Computed values

Formula  Space group  Case  Method  Result
GaN  -  aluminum-magnesium pair (Al_{Ga}–Mg_{Ga})  r2SCAN  lowest calculated energy vs. the NN pair (charge -1, separation 4.5 Å) 0.02 eV
m-HfO2  -  titanium-vacancy pair (Ti_{Hf}–V_{O})  r2SCAN  lowest calculated energy vs. the NN pair (charge +2, separation 4.87 Å) 0.38 eV; lowest calculated energy vs. the NN pair (charge +2, separation 4.98 Å) 0.43 eV
monoclinic ZrO2  P21/c  lanthanum-titanium pair (La_{Zr}–Ti_{Zr})  r2SCAN  lowest calculated energy vs. the NN pair (charge -1, separation 4.56 Å) 0.34 eV
ZnO  -  aluminum-sulfur pair (Al_{Zn}–S_{O})  r2SCAN  lowest calculated energy vs. the NN pair (charge +1, separation 3.23 Å) -0.40 eV; lowest calculated energy vs. the NN pair (charge +1, separation 3.79 Å) -0.53 eV; lowest calculated energy vs. the NN pair (charge +1, separation 4.57 Å) -0.57 eV
diamond cubic Si  Fd-3m  Au on Si's site next to S on Si's site  r2SCAN  lowest calculated energy vs. the NN pair (charge -1, separation 3.85 Å) 0.95 eV; lowest calculated energy vs. the NN pair (charge -1, separation 4.52 Å) 1.37 eV
4H-SiC  -  beryllium-fluorine pair (Be_{Si}–F_{C})  r2SCAN  lowest calculated energy vs. the NN pair (charge +1, separation 3.61 Å) 2.02 eV